{"formula": "(01-15) CaTiO3 surface", "sg": "R3c", "xc": "r2SCAN", "surface energy γ [J/m^2]": 1.5}
{"formula": "HfTaSi2", "sg": "P21/m", "xc": "r2SCAN", "mass density [g/cm3]": 10.81, "energy above the convex hull of competing phases [meV/atom]": 117, "cohesive energy [eV per atom]": 6.55, "density of states at the Fermi level [per eV per atom]": 0.38}
{"formula": "BaCaY2F10", "sg": "I4/mmm", "xc": "G0W0 from r²SCAN", "one-shot GW band gap [eV]": 10.89}
{"formula": "Sr2HfZrS6", "sg": "P21/c", "xc": "r2SCAN", "volume [Å3/atom]": 24}
{"formula": "alpha-BiNbO4", "xc": "r2SCAN", "compression modulus [GPa]": 88}
{"formula": "MgCdPN3", "sg": "Pna21", "case": "(100) surface", "xc": "r2SCAN", "surface energy γ [J/m^2]": 1.4}
{"formula": "Ni12Au7Ga4", "sg": "C2/m", "case": "(001) surface", "xc": "RPBE", "ΔE_ads(COOH) at the RPBE level [eV]": -0.47, "ΔE_ads(HCOO) at the RPBE level [eV]": -0.26, "DFT-RPBE adsorption energy of COOH relative to that of HCOO [eV]": -0.21}
{"formula": "MgGa3Sb8O16N", "sg": "P2", "xc": "r²SCAN+rVV10", "volume [Å3/atom]": 14}